gaseous Mo(CH3)2Cl2 was studied in ωB97M-V//ωB97X-D3(BJ) (remark: the singlet is spin-contaminated, so the true gap may be twice this), where its ΔE$_{ST}$ (singlet minus triplet) equals 38.7 kJ/mol.
Within r2SCAN-D4//ωB97X-D3(BJ), gaseous RuO(CH3)Cp(CO) (remark: the singlet is spin-contaminated, so the true gap may be twice this) is found to have a ΔE$_{ST}$ (singlet minus triplet) of 8.8 kJ/mol.
Within PBE0-D3(BJ)//ωB97X-D3(BJ), gaseous Mo(CH3O)3Cl (remark: the singlet is spin-contaminated, so the true gap may be twice this) is found to have a ΔE$_{ST}$ (singlet minus triplet) of 37.1 kJ/mol.
gaseous Mo(SiCl3)Br3 was studied in PW6B95-D3(BJ)//ωB97X-D3(BJ) (remark: the singlet is spin-contaminated, so the true gap may be twice this), where its ΔE$_{ST}$ (singlet minus triplet) equals 31.7 kJ/mol.
Within ωB97M-V//ωB97X-D3(BJ), gaseous Mo(SiCl3)I3 (remark: the singlet is spin-contaminated, so the true gap may be twice this) is found to have a ΔE$_{ST}$ (singlet minus triplet) of 36.8 kJ/mol.
gaseous Re(OOH)Cl4 was studied in ωB97M-V//ωB97X-D3(BJ) (remark: the singlet is spin-contaminated, so the true gap may be twice this; strong spin-orbit coupling is left out), where its ΔE$_{ST}$ (singlet minus triplet) equals 32.4 kJ/mol.